LDA on r2SCAN+rVV10 geometries predicts that a free-standing (001) film of 6 cation layers cut from antipolar orthorhombic (Pbca) Hf0.5Zr0.5O2 (indexed on a 10.0 × 5.2 × 5.1 Å cell, Hf and Zr in alternate planes, with 2 HF taken up on each face per 53 Å² cell) (remark: not checked against measurements; the bare film is only metastable) has a total-energy change on adsorption per HF added to the pristine slab (negative if stabilizing) of -2.958 eV. LDA on r2SCAN+rVV10 geometries predicts that a vacuum-separated HfO2 (001) slab containing 4 cation planes and constructed from the non-centrosymmetric orthorhombic structure (space group Pca2_1) (polar axis along c, 1×2 supercell, 1 O²⁻ transferred from the negative to the positive surface per 52 Å²) (remark: not checked against measurements; it may have no barrier to the lower form; rough, as the bare film leaves this phase; only metastable) has a formation energy per surface charge pair, referenced to the bare film (negative values are favorable) of 1.117 eV. HSE06 on r2SCAN+rVV10 geometries gives a vacuum-separated ZrO2 (101) slab containing 8 cation planes and constructed from the non-centrosymmetric orthorhombic structure (space group Pca2_1) (biaxially strained by +3%, positive and negative faces capped with OH⁻ and H⁺ respectively, 1 of each per 39 Å² cell, polar axis [001]) (remark: not checked against measurements; the bare film is only metastable) an E(products) − E(reactants) per pair of charges put on the faces when the bare slab takes up H2O of -2.033 eV.